{"formula": "Mn2GeTe", "sg": "#46", "xc": "r²SCAN", "calculated density [g cm⁻³]": 5.64, "ΔE vs. competing phases [meV per atom]": 287, "cohesive energy E_c [eV per atom]": 3.24, "density of states at the Fermi energy [per eV per atom]": 0.07}
{"formula": "La3ScZrN5", "sg": "#10", "xc": "r²SCAN", "magnetic moment [μB per atom]": 0.00}
{"formula": "rubidium astatide (RbAt)", "sg": "#221", "xc": "r²SCAN+rVV10", "calculated band gap [eV]": 3.10}
{"formula": "Ba2Ca13Pt6In3", "sg": "#12", "xc": "r²SCAN", "V/N [A^3/atom]": 29.2}
{"formula": "ordered Mg0.5Zn0.5S", "sg": "#156", "xc": "r²SCAN+U, scaled to measurement", "r²SCAN+U emission energy E_em of Mn²⁺ [eV]": 1.89}
{"formula": "WRu6Si", "sg": "#187", "xc": "r²SCAN", "magnetic moment [μB per atom]": 0.21}
{"formula": "LaCuSb2", "sg": "P4/nmm", "xc": "r²SCAN", "formation energy [eV per atom]": -0.83}
{"formula": "Ti9Ta3Pd2Au14C8", "sg": "#164", "xc": "r²SCAN", "bulk modulus [GPa]": 175}